DFT results

compound  symmetry  system  functional  remark  result
famatinite-type In3GaAs4  -  uniaxially strained by +1.5% along [001]  BEEF-vdW  -  strain energy 0.962 meV per atom; uniaxial stress (+ tensile, − compressive) 0.740 GPa
Ca2LaYGa4Si4  C2/m  -  DFT (PBEsol)  without LO-TO splitting  highest Γ-point phonon frequency 383 1/cm
SrMnNiSi2  C2  -  PET-OMat-S (machine-learned potential)  without LO-TO splitting  highest Γ-point phonon frequency 374 1/cm
LaMn7O12  Im-3  at 6 GPa  PBEsol+DMFT  -  theoretical electronic band gap 0.00 eV
RbScGaF7  Amm2  uniaxially strained by +2.4% along [001]  r2SCAN meta-GGA  -  atomic volume 13.7 Å^3/atom
PdCoNi2Ge2  P-6m2  -  DFT (PBEsol)  -  ΔEf -0.23 eV/atom
NbNi2Si2  I4/mmm  -  DFT (PBEsol)  -  theoretical electronic band gap 0.00 eV
Al2B6N5P3  P3m1  uniaxially strained by +1% along [1-100]  r²SCAN0  -  E_onset (α = 10 μm⁻¹) 5.079 eV; R(589 nm) 17.78 %; n at 589 nm 2.458; k at 589 nm 0.000; n at 193 nm 3.094; k at 193 nm 0.541
Sc3ZnC  Cmcm  -  r2SCAN meta-GGA  -  ΔEf -0.50 eV/atom
HfTi2Te6  P-31m  +2.4% biaxial strain in the (0001) plane  rev-vdW-DF2  -  atomic volume 28.5 Å^3/atom
RbCl2  I4/mmm  under biaxial strain of +3% in the (110) plane, other dimensions fixed  HSE06 hybrid DFT  -  theoretical Eg^dir 4.330 eV; strain energy 4.043 meV per atom; direction-averaged in-plane stress σip (positive for tension) 0.518 GPa
Al6Te7Se  Pm  external pressure of 1.5 GPa  vdW-DF-cx  -  theoretical electronic band gap 0.00 eV
C6H4ClNO  P21  external pressure of 1 GPa  r²SCAN+D3(BJ)  -  atomic volume 10.4 Å^3/atom
Ga4SSe5  C2/m  -  PET-OMAD-S (machine-learned potential)  without LO-TO splitting  highest Γ-point phonon frequency 243 1/cm
CaSnBi2O8  Cmmm  -  SCAN  doubtful: it includes the strain energy of another functional's geometry  ΔEf -1.52 eV/atom
Mg6OsS6O2  I4/mmm  -  HSE03  -  theoretical electronic band gap 1.59 eV
SrNiCuZn  R3m  -  MACE-MPA-0 (machine-learned potential)  -  elastic constant C44 13.23 GPa; Poisson's ratio (Hill) 0.272; speed of sound (longitudinal, polycrystalline) 3.833 km/s; polycrystalline transverse sound velocity 2.146 km/s; Debye temperature (elastic) 258.4 K
CdHg2S2Se  R3m  -  CAM-B3LYP  -  theoretical electronic band gap 3.06 eV
MgCdHg4S6  Cm  uniaxially strained by -0.8% along [100]  r2SCAN meta-GGA  -  atomic volume 25.3 Å^3/atom
Co4CuAl5  R-3m  -  DFT (PBEsol)  -  density of states within about 0.2 eV of the Fermi energy 0.549 states/eV per atom
LiAgIn2Se4  I-4  biaxial ε∥ = +2%, (100) plane  PET-MAD-S 1.6 (machine-learned potential)  -  atomic volume 27.4 Å^3/atom
MgSc2SnO6  P-3m1  -  GW (G0W0@HSE06)  -  E_onset (α = 10 μm⁻¹) 5.672 eV; R(589 nm) 9.995 %; n at 589 nm 1.925; k at 589 nm 0.000; n at 193 nm 2.214; k at 193 nm 0.318
Ga3Al2N3P2  Cm  -  r2SCAN meta-GGA  -  ΔEf -0.67 eV/atom
Ta2Rh2In  I4/mmm  -  MACE-MPA-0 (machine-learned potential)  -  lowest zone-centre optic mode frequency (negative when imaginary) 69.88 1/cm